Task: estimate the SCAN result for Ti2S4Br3Cl [P1].
Answer: mean electron effective mass 2.79 m_e

Q: What does DFT-r2SCAN give for the potassium silver telluride KAgTe [No. 187]?
A: The formation energy is -0.75 eV/atom.

Q: What does r²SCAN+SOC give for RhPt2Zn [Cmmm]?
A: The density of states within about 0.2 eV of the Fermi level is 0.740 states/eV per atom and the mean Fermi velocity is 5.002 10⁵ m/s.

Q: What does DFT-r2SCAN give for the barium zinc germanide BaZnGe [No. 194]?
A: The resistivity times mean free path, ρλ (along c) is 136.6 10⁻¹⁶ Ω m².

Q: What does r²SCAN0 give for AlB2N3 [P3m1] (at 4.5 GPa)?
A: The volume is 7.2 Å³/atom.

Task: estimate the PET-OMat-S (machine-learned potential) result for NiAu3 [P63/mmc].
Answer: volume 16.2 Å³/atom

Q: What does optB88-vdW give for InGaSbAs [No. 9] (remark: doubtful: it includes the strain energy of another functional's geometry)?
A: The energy of mixing from InGaAs2 and InGaSb2 in the I-42d structure is 10.97 meV/atom.

Q: What does DFT-r2SCAN give for MgScNO [No. 123] (at p = 5 GPa)?
A: The calculated band gap is 1.24 eV.

Task: estimate the DFT-r2SCAN result for intermetallic Ti5Ga [No. 65] (+1% [001] uniaxial strain).
Answer: lattice constant a 4.019 Å, lattice constant b 12.24 Å, lattice constant c 4.046 Å, density 5.155 g/cm³, mean distance to the nearest neighbour 2.848 Å and shortest distance from Ti to its first shell of neighbours 2.845 Å

Q: What does DFT-r2SCAN give for Ba2NF [No. 166] (at p = 4 GPa) (remark: without LO-TO splitting)?
A: The highest zone-center phonon frequency is 410 cm-1.

Q: What does DFT (LDA) give for intermetallic ZrAgGa2 [No. 123]?
A: The density of states within about 0.2 eV of the Fermi level is 0.366 states/eV per atom.

Task: estimate the DFT-PBEsol result for CsBi2F7 [Cmmm] (at 7.5 GPa).
Answer: calculated smallest direct gap 3.785 eV

Q: What does r²SCAN+SOC give for the yttrium rhodium gallium silicide Y3RhGa3Si2 [No. 189]?
A: The density of states within about 0.2 eV of the Fermi level is 0.241 states/eV per atom.

Task: estimate the HSEsol result for Zn3Cd2In2S8 [F222] (-3.6% biaxial strain in the (001) plane, other dimensions held).
Answer: lowest optical phonon at the zone centre (negative if imaginary) 34.48 cm⁻¹

Task: estimate the DFT-r2SCAN result for SiSn [C2/c].
Answer: volume 26.8 Å³/atom

Q: What does DFT-r2SCAN give for BeCN2 [No. 122] (at p = 6 GPa)?
A: The lowest optical phonon at the zone centre (negative if imaginary) is 132.4 cm⁻¹, the mean lattice thermal conductivity at 300 K is 28.94 W/(m K), the lattice thermal conductivity across the c axis at 300 K is 22.44 W/(m K), the lattice thermal conductivity along the c axis at 300 K is 41.94 W/(m K) and the mean lattice thermal conductivity at 300 K with a single isotope of each element is 29.00 W/(m K).